Simulation summary

We ran rev-vdW-DF2 on an ordered monolayer of the phosphonic acid C10H6F17O3P (R-PO(OH)2 → RPO3H* + ½ H2, R = 1H,1H,2H,2H-perfluorodecyl) on clean Pt(111) single-crystal surface (3.75 molecules per nm², 1 per cell) and found that its tail gauche bond count is 0 per cell, its average number of bonds anchoring the adsorbate to the surface is 2 per molecule and its average O–Pt bond length (molecule–surface) is 2.16 Å.